DFT results

## monoclinic (P21/c) ZrO2 with Fe on 12.5% of the cation sites and compensating vacancies on 3.12% of the O sites, stress-free, one quasi-random Zr28Fe4O62 cell
r2SCAN+rVV10 results
Born effective charge Z* of Fe (average): 3.76 e
Born effective charge Z* of Zr (average): 5.31 e
Born effective charge Z* of O (average): -2.64 e